According to DFT (LDA), W2SeTe3 (space group P-3m1) (remark: doubtful: it includes the strain energy of another functional's geometry) has an energy relative to the P3m1 order with 7% unlike pairs of 1.311 meV/atom.